First-principles data

r2SCAN run on monoclinic VNi5 (C2/m) finished: distance from nickel to the closest atom in its first coordination shell = 2.447 Å, maximum first-shell Ni–neighbour separation r_max = 2.503 Å